{"formula": "La3Si6N11", "sg": "P4bm, No. 100", "xc": "HSE06 hybrid DFT", "computed Eg^dir [eV]": 4.35, "calculated density [g/cm³]": 4.89, "ΔE vs. competing phases [meV per atom]": -35}
{"formula": "double perovskite strontium yttrium tantalate (001)", "xc": "r2SCAN meta-GGA", "remark": "from the mean of two faces 1.4 eV apart; about 1.6 eV more on a face of like energy", "electron affinity χ from a semilocal functional [eV]": 0.79, "depth of the valence band maximum below the vacuum level in semilocal DFT [eV]": 5.22}